Computed values

3R-MoSSe (R3m)
functional: rev-vdW-DF2
conduction-band effective mass: 0.64 m_e

rhombohedral MgO$_{3}$Ti (R-3, No. 148), at the lattice parameters of CdTiO$_{3}$
functional: PBEsol
conduction-band effective mass: 3.42 m_e

monoclinic NbO$_{4}$Y (P2$_{1}$/c, No. 14), uniaxial strain ε = -2.4% along [001]
functional: revPBE
remark: doubtful: the differences between the cells may be largely numerical noise or rounding
conduction-band effective mass: 0.68 m_e

monoclinic ordered Ge$_{1.5}$Si$_{1.5}$N$_{4}$ (Cc, No. 9), biaxially strained by +1% in the (001) plane
functional: PBEsol
conduction-band effective mass: 0.37 m_e

trigonal CdMg$_{3}$Te$_{6}$Zn$_{2}$ (P3m1, No. 156)
functional: revPBE
conduction-band effective mass: 0.12 m_e

rhombohedral Mg$_{2}$SeTe$_{3}$Zn$_{2}$ (R3m, No. 160)
functional: vdW-DF-cx
conduction-band effective mass: 0.12 m_e

tetragonal O$_{6}$PbSrTi$_{2}$ (P4/mmm, No. 123)
functional: PBE
remark: doubtful
conduction-band effective mass: 0.65 m_e

tetragonal KO$_{8}$Rb$_{2}$V (I-42m, No. 121)
functional: LDA
conduction-band effective mass: 3.25 m_e

hexagonal ordered In$_{0.5}$Ga$_{0.5}$S (P-6m2, No. 187)
functional: PBE+D3(BJ)
conduction-band effective mass: 0.16 m_e

rhombohedral AsPPbSi (R3m, No. 160)
functional: PBE+D3(BJ)
conduction-band effective mass: 0.32 m_e

monoclinic CdMgO$_{8}$W$_{2}$ (P2, No. 3), uniaxial strain ε = +2.4% along [001]
functional: PBE
conduction-band effective mass: 2.77 m_e

hexagonal BrCl$_{2}$Na$_{3}$ (P-6m2, No. 187)
functional: PBE+D3(BJ)
conduction-band effective mass: 0.38 m_e

pyrite-type AlHO$_{2}$
functional: r²SCAN
conduction-band effective mass: 0.38 m_e

monoclinic ordered Mg$_{0.5}$Zn$_{0.5}$Cl$_{2}$ (C2/m, No. 12), biaxially strained by +1.2% in the (100) plane
functional: PBE+D3(BJ)
conduction-band effective mass: 0.47 m_e

orthorhombic ordered Mo$_{0.25}$W$_{0.75}$S$_{2}$ (Imm2, No. 44), biaxially strained by +1.6% in the (001) plane
functional: optB88-vdW
remark: doubtful
conduction-band effective mass: 0.61 m_e

Si (C2/m), +2.4% uniaxial strain along [100]
functional: PBEsol
remark: doubtful: the gap is so narrow that the bands may be inverted
conduction-band effective mass: 0.30 m_e
observed: unstrained Si (phase not stated): electron mass = 0.19 m_e (lowest value of the anisotropic mass)